Calculations on Bi$_{2}$AgKO$_{4}$ (space group P$\bar{1}$) with r2SCAN meta-GGA yield a calculated density of 7.22 g cm⁻³, a decomposition energy (negative if stable) of 55 meV/atom and an E$_{coh}$ of 3.59 eV atom⁻¹. Calculations on Ga$_{3}$Rh (space group P4$_{2}$/mnm) with r2SCAN meta-GGA yield a calculated density of 7.50 g cm⁻³, a decomposition energy (negative if stable) of 16 meV/atom, an E$_{coh}$ of 3.92 eV atom⁻¹ and a density of states at the Fermi level of 0.15 per eV per atom. Calculations on ZnPbF$_{6}$ (space group R$\bar{3}$) with r2SCAN+rVV10 yield a calculated density of 6.07 g cm⁻³, a decomposition energy (negative if stable) of -22 meV/atom and an E$_{coh}$ of 3.58 eV atom⁻¹. With r2SCAN meta-GGA, we obtain for Ni$_{3}$Ba$_{6}$N (space group P$\bar{3}$m1) a calculated density of 4.57 g cm⁻³ and an E$_{coh}$ of 3.24 eV atom⁻¹. With r2SCAN+rVV10, we obtain for PbSnSe2 (space group Pmn21) a calculated density of 7.18 g cm⁻³, a decomposition energy (negative if stable) of 20 meV/atom and an E$_{coh}$ of 3.55 eV atom⁻¹. With r2SCAN+D4, we obtain for GeAsH4Cl3 (space group P1) a calculated density of 2.64 g cm⁻³. Calculations on alpha-lead(IV) oxide with r2SCAN meta-GGA yield a calculated density of 9.66 g cm⁻³, a decomposition energy (negative if stable) of -44 meV/atom, an E$_{coh}$ of 3.80 eV atom⁻¹ and a density of states at the Fermi level of 0.02 per eV per atom. Experiment gives it a density of 9530 kg/m³ (α). Experiment gives PbO2 (P42/mnm) a cohesive energy of 3.34 eV per atom (heats of formation). With DFT (PBE), we obtain for Sn$_{2}$CuP$_{2}$ (space group R$\bar{3}$m) a calculated density of 5.90 g cm⁻³, a decomposition energy (negative if stable) of 164 meV/atom, an E$_{coh}$ of 3.29 eV atom⁻¹ and a density of states at the Fermi level of 0.39 per eV per atom. Calculations on PbInHg$_{2}$Rb$_{2}$ (space group C2/m) with r2SCAN meta-GGA yield a calculated density of 7.47 g cm⁻³, a decomposition energy (negative if stable) of 98 meV/atom, an E$_{coh}$ of 1.47 eV atom⁻¹ and a density of states at the Fermi level of 0.50 per eV per atom. With r2SCAN meta-GGA, we obtain for Sr$_{2}$C$_{2}$S (space group P4/nmm) a calculated density of 3.39 g cm⁻³, a decomposition energy (negative if stable) of 16 meV/atom and an E$_{coh}$ of 5.41 eV atom⁻¹. Calculations on Be2NbN3 (space group P6122) with r2SCAN meta-GGA yield a calculated density of 4.42 g cm⁻³, a decomposition energy (negative if stable) of 29 meV/atom and an E$_{coh}$ of 5.86 eV atom⁻¹. With r2SCAN+rVV10, we obtain for potassium calcium bromide (space group Cmcm) a calculated density of 3.37 g cm⁻³, a decomposition energy (negative if stable) of -19 meV/atom and an E$_{coh}$ of 3.71 eV atom⁻¹. Calculations on HfTaN3 (space group R3c) with r2SCAN meta-GGA yield a calculated density of 11.09 g cm⁻³, a decomposition energy (negative if stable) of 39 meV/atom and an E$_{coh}$ of 7.25 eV atom⁻¹. Calculations on lithiated spinel TiLiO$_{2}$ with r2SCAN meta-GGA yield a calculated density of 4.00 g cm⁻³, a decomposition energy (negative if stable) of 38 meV/atom, an E$_{coh}$ of 5.82 eV atom⁻¹ and a density of states at the Fermi level of 0.34 per eV per atom. In experiments on TiLiO2 (Fm-3m), the density is 3.8 g/cm³ (powder, cubic, disordered Li and Ti). Calculations on Gd4BiO4Br (space group P42/mmc) with r2SCAN meta-GGA yield a calculated density of 8.17 g cm⁻³, a decomposition energy (negative if stable) of -2 meV/atom and an E$_{coh}$ of 6.14 eV atom⁻¹. With r2SCAN meta-GGA, we obtain for ScKCl$_{2}$F$_{2}$ (space group P4/mmm) a calculated density of 2.37 g cm⁻³.